## InAl3P4 (space group P-43m), Ga on Al's site, an ordered alloy
DD-RSH-CAM results
stable dopant charge state q (the only one): 0.00 e

## galena (PbS) (space group Fm-3m), interstitial Ar
r2SCAN+rVV10 with HSE06 band edges results
remark: a lower state may be missing; this method missed its lab check
stable dopant charge state q (the only one): 0.00 e

## InAl3As4 (space group P-43m), Ga on Al's site, an ordered alloy
r2SCAN with HSE06 band edges results
stable dopant charge state q (the only one): 0.00 e

## 2H-molybdenum(IV) selenide, Ptᵢ
HSE06 hybrid DFT results
remark: a lower state may be missing; a further charge may be stable; this method missed its lab check
stable dopant charge state q (the only one): 0.00 e